Simulation summary

At the rev-vdW-DF2 level, Ta(NH2)Cp adsorbed on N-terminated ε-TaN(10-11) shows a d(Ta_ads–N_surf), shortest of 2.07 angstrom, a shortest adsorbate-surface Ta-Ta bond length of 2.82 angstrom, a d(C_ads–Ta_surf), shortest of 2.65 angstrom, a d(N_ads–Ta_surf), shortest of 2.27 angstrom, a maximum Ta-C bond length within the adsorbate of 2.42 angstrom and a longest carbon-carbon bond length in the adsorbate of 1.46 angstrom.